gaseous Mo(dmae), name: (2-dimethylaminoethoxo)molybdenum | CCSD(T)//ωB97X-D3(BJ) (remark: not checked against measurements) | ionization energy without geometry relaxation 5.75 eV | adiabatic IE 5.36 eV
YHg$_3$ (P6$_3$/mmc, No. 194), r2SCAN-relaxed structure | PBEsol + Boltzmann transport with a constant mean free path (remark: not checked against measurements) | orbital contribution to the transverse MR ratio (3-axis avg., B·λ = 100 T·nm) 2.3 % | orbital contribution to the transverse MR ratio (3-axis avg., B·λ = 1000 T·nm) 62 % | ordinary (orbital) longitudinal magnetoresistance averaged over three axes at a field–mean-free-path product of 100 T nm 1.0 % | ordinary (orbital) longitudinal magnetoresistance averaged over three axes at a field–mean-free-path product of 1000 T nm 20 %
one Sb interstitial in organosilicate glass (SiCOH) with one CH3 per Si, lowest-energy site per supercell, averaged over supercells | r2SCAN+rVV10 on r2SCAN geometries (remark: not checked against measurements; the glass is a bond-switching model) | (+2/+1) thermodynamic transition level above the valence band edge 0.15 eV | (+1/0) thermodynamic transition level above the valence band edge 2.10 eV | (0/−1) thermodynamic transition level above the valence band edge 4.38 eV
single Pt atom on unsupported graphene with a 5-7-7-5 Stone-Wales defect, at its landing site | r2SCAN+rVV10 (remark: this method missed its lab check) | absolute out-of-plane displacement from the sheet mid-plane 2.14 Å
underdense amorphous InGaZnO$_4$ of density 5.24 g/cm³, O atom (bonded to 3 In and 1 Zn; 2.81 Å from the defect) at an O vacancy holding one H (charge +1; as H on metal; the missing O was bonded to 2 In and 1 Zn; nearest metals In at 2.0 Å, In at 2.1 Å, Zn at 2.2 Å, Zn at 3.1 Å and Ga at 3.2 Å) | r²SCAN (remark: such values missed their lab check; a learned potential made the glass) | C_Q (e²qQ/h) of ¹⁷O 2.27 MHz | asymmetry η$_Q$ of the quadrupole coupling tensor 0.73
gas-phase dissociative electron attachment e⁻ + GaMe3(PH3) → GaMe2(PH3) + CH3⁻ | B2GP-PLYP-D3(BJ)//ωB97X-D3(BJ) (remark: not checked against measurements) | thermodynamic threshold (T = 0 K) 3.25 eV
bare AlN(10$\bar{1}$0) following fluorine adsorption, 8.6 × 10¹⁴ cm⁻² F added, surface unit cell of 0.93 nm² | HSE06//r2SCAN+rVV10 (remark: a rebuilt layer, which a real surface needn't reach) | valence band maximum of the slab's upper half relative to vacuum -7.51 eV | conduction band minimum of the slab's upper half relative to vacuum -2.84 eV
isolated neutral Cr–Te atom pair, Cr → Te (at rest), vs. E$_{lab}$, classical scattering on the repulsive part of V(r), lowest state found | scalar-relativistic r2SCAN (remark: not checked against measurements) | nuclear stopping cross section per target atom at a projectile energy of 141 eV 268 eV Å² | nuclear stopping cross section per target atom at a projectile energy of 422 eV 496 eV Å² | nuclear stopping cross section per target atom at a projectile energy of 1407 eV 857 eV Å² | nuclear stopping cross section per target atom at a projectile energy of 4222 eV 1340 eV Å²
bond scission of adsorbed AlF$_3$ that gives AlF$_2$* and F* on ruthenium (0001) | rev-vdW-DF2 (remark: this method missed its lab check) | transition-state energy relative to the adsorbed reactant 1.00 eV | TS energy vs. gas-phase reactant -0.55 eV
corundum (Al$_2$O$_3$), C$_{\mathrm{Al}}$-C$_{\mathrm{Al}}$ complex, energetically preferred configuration in each charge state | HSE06 (remark: the supercell may bias an open shell's anisotropy; not checked against measurements) | gradient of formation energy against tensile biaxial strain, (001) plane, charge +3, p-type limit (E$_F$ at VBM) 329 meV/% | strain derivative of the defect formation energy for uniaxial stress along [100] (tensile strain positive), charge state +3, E$_F$ at the VBM, minimum over defect orientations 78 meV/% | max ∂E$_{form}$/∂ε for [100] uniaxial stress, tension positive, maximum taken over orientations, charge state q = +3, ε$_F$ = VBM 143 meV/%
Si–N bond-breaking reaction between HCl and SiF$_3$-NHSiH$_3$ (silicon nitride in the cluster approximation) under aqueous conditions, 1 M pre-complexed etchant, +3 explicit H2O, associative route | ωB97M-V/SMD//B3LYP-D4 (remark: this method missed its lab check; ωB97M-V's Si-N barriers are far below those from measured etch rates) | free energy of activation ΔG$_{act}$ (25 °C, max. rise from reactants or any prior minimum, even off-path) 63.8 kJ/mol | log10 of the per-bond transition state theory rate in s⁻¹ at 25 °C with 1 M preformed etchant complex 1.6
gaseous WOCl2 | ωB97X-D3(BJ) | magnitude of the dipole moment 0.63 D
amorphous In-Ga-Zn-O (In:Ga:Zn = 10:1:1), O atom (bonded to 3 In; 3.59 Å from the defect) at an O vacancy (charge +2; the missing O was bonded to 3 In and 1 Zn; nearest metals Zn at 2.1 Å, In at 2.2 Å, In at 2.3 Å, In at 2.3 Å and Ga at 3.4 Å) | r²SCAN (remark: such values missed their lab check; a learned potential made the glass) | C_Q (e²qQ/h) of ¹⁷O 4.78 MHz | asymmetry η$_Q$ of the quadrupole coupling tensor 0.48
antiparallel-stacked PtS$_2$ bilayer in the AbC AcB configuration, biaxially strained by -2%, stacking written from the bottom layer up, anion sites capitalized | rev-vdW-DF2 (remark: not checked against measurements) | theoretical energy band gap 1.1 eV
single Mo adatom on bare bixbyite In2O3(111), allowing chemical reaction with the surface | rev-vdW-DF2 (remark: the same calculation in r2SCAN+rVV10 missed its lab check; it reacts with the surface, and a lower structure may well be missing) | binding energy relative to the free atom (positive = bound) 6.28 eV
bare (100) face of TiN, MoOCl4 adsorbed on a full inhibitor layer of pyridine (bound by pyridine → C5H4N* + ½ H2; 4.5 per nm²), 1.78 nm² periodic slab, gas held at 10 Pa | transition-state theory on optB88-vdW//r2SCAN+rVV10 (remark: not checked against measurements; each molecule is taken to wait as the bound ion; the adsorbed precursor is ionized, so this holds only at about one per cell; with estimated vibrations) | log10(equilibrium coverage) of the molecularly adsorbed species at 400 °C, as a fraction of sites and with reactions neglected 0.0
amorphous indium gallium oxide (In:Ga = 3:1 in atomic ratio) with interstitial oxygen, local structure when q = 0: peroxide unit, one O bound to Ga/In/In at 2.07/2.25/2.61 Å, the other to In/In at 2.05/2.19 Å | HSE06 (relaxed in HSE06) (remark: a learned potential made the glass; not checked against measurements, and a related check on crystals missed; the RPA puts such levels lower in energy; one site in one model) | (0/−2) thermodynamic transition level below the conduction band edge 0.52 eV
gas-phase dissociation nacnac → CH3NC(CH3)CHCCH3 + NMe, parent molecule: the neutral radical of the N,N'-dimethyl-2,4-pentanediiminato ligand | ωB97M-V//ωB97X-D3(BJ) (remark: not checked against measurements) | dissociation energy at 0 K 4.14 eV
amorphous gallium zinc oxide with an atomic Ga:Zn ratio of 1:2, O atom (bonded to 3 Ga at 1.83 to 2.08 Å), defect-free quenched configuration #1 | HSE06 on r2SCAN geometries (remark: such values missed their lab check; a learned potential made the glass) | C_Q (e²qQ/h) of ¹⁷O 5.55 MHz
splitting of Nb(CH$_3$)Cl* into NbCl* and CH$_3$* on the NbSi$_2$(10$\bar{1}$2) surface with silicon as the outermost layer | rev-vdW-DF2 (remark: this method puts whole depositions too far uphill) | reaction energy relative to isolated adsorbed species, without coadsorbate interactions -0.58 eV
3R-InSe, Ti$_{\mathrm{i}}$ | r2SCAN+rVV10 | Q$_{Bader}$(Ti), q = +2 1.40 e | Q$_{Bader}$(Ti), q = +1 1.23 e
isolated neutral Nb–Mo atom pair, lowest-energy spin-unrestricted solution found | scalar-relativistic r2SCAN | ⟨S²⟩ at 0.3 Å 0.76 | ⟨S²⟩ at 0.35 Å 0.76 | ⟨S²⟩ at 0.4 Å 1.75 | ⟨S²⟩ at 0.45 Å 1.44 | ⟨S²⟩ at 0.5 Å 0.77 | ⟨S²⟩ at 0.6 Å 0.77
amorphous In-Zn oxide (In:Zn = 1:5), In atom (bonded to 5 O at 2.12 to 2.24 Å), defect-free, quenched sample 1 | LAK on r2SCAN geometries (remark: such values missed their lab check, which had only other elements; a learned potential made the glass) | QCC C_Q for In-115 -153 MHz
thermal ALD of CuAl2 on Al-terminated θ-CuAl2(001) from Cu(hfac)2, then AlCl3, then H2, doses: 10 Pa for 2 s then 100 Pa for 10 s then 100 Pa for 10 s, with 5 s purges, hfac: hexafluoroacetylacetonate | a mean-field microkinetic model on RPBE//rev-vdW-DF2 (worse than guessing on published processes) (remark: this model missed its lab check; the precursor already loosens a ligand as it lands; the model has no sink for the precursor's carbon, so any that stays limits growth; saturation is unsure, as dense layers rebuild the surface; no growth of CuAl2, with solid C favoured; that may be false, as this functional puts deposition too far uphill; not yet steady) | net growth per cycle (GPC) of Al at 200 °C -0.035 atoms/nm² | net growth per cycle (GPC) of Cu at 200 °C -0.018 atoms/nm²